Calculated properties

formula; space group; system; theory; remark; result
C15 LaNi2; Fd-3m; -; r²SCAN+rVV10; -; density of states N(E) averaged over approximately EF ± 0.2 eV 0.536 states/eV per atom
As1 Br1 Ca1 Ti1; Pmm2; -; DFT (r2SCAN); doubtful: the run may have ended in a false, metastable or unconverged electronic or spin state; "density of states N(E) averaged over approximately EF ± 0.2 eV 0.773 states/eV per atom; mean Fermi speed 2.995 10⁵ m/s; degree of spin polarisation around EF 13.59 %; maximum local spin moment 0.331 Bohr magnetons"
ordered Ge0.5Si1.5C3; R3m; under an applied pressure of 8 GPa; DFT (r2SCAN); -; density of states N(E) averaged over approximately EF ± 0.2 eV 0.202 states/eV per atom
HfWCSi; R3m; -1% biaxial strain in the (0001) plane; DFT (LDA); -; "density of states N(E) averaged over approximately EF ± 0.2 eV 0.500 states/eV per atom; mean Fermi speed 3.952 10⁵ m/s"
B2 YZn; Pm-3m; -; DFT-PBEsol; doubtful: the average over energy may be far from the value at the Fermi level itself, and can even change the other way; density of states N(E) averaged over approximately EF ± 0.2 eV 1.141 states/eV per atom
PtNiGeSi; P21; -1.5% uniaxial strain along [100]; DFT (LDA); -; "density of states N(E) averaged over approximately EF ± 0.2 eV 0.402 states/eV per atom; energy difference ΔE with respect to the unstrained lattice 1.141 meV per atom; axial stress under uniaxial loading (tensile positive) -1.573 GPa"
D023 HfAl3; -; -; DFT (LDA); -; density of states N(E) averaged over approximately EF ± 0.2 eV 0.289 states/eV per atom
Ge1 Nb1 Si1 Ti1; Pmm2; +2% biaxial strain parallel to (001); r²SCAN+rVV10; -; density of states N(E) averaged over approximately EF ± 0.2 eV 0.511 states/eV per atom
HfSnSe2Te2; -; sheet, +1.2% biaxial strain in its plane; DFT-PBEsol; doubtful; density of states N(E) averaged over approximately EF ± 0.2 eV 0.217 states/eV per atom
Re1 S1 Se3 Sn1; P3m1; -; DFT (LDA); -; density of states N(E) averaged over approximately EF ± 0.2 eV 0.578 states/eV per atom
C1 N1 Nb1 Ta1; P3m1; +2.4% biaxial strain in (0001), no Poisson relaxation; PW91; -; density of states N(E) averaged over approximately EF ± 0.2 eV 0.673 states/eV per atom
Mo1 P2; Cmc2_1; [100]–[010] shear strain: +1.5%; DFT (LDA); -; "density of states N(E) averaged over approximately EF ± 0.2 eV 0.164 states/eV per atom; energy difference ΔE with respect to the unstrained lattice 1.316 meV per atom; shear stress 1.970 GPa"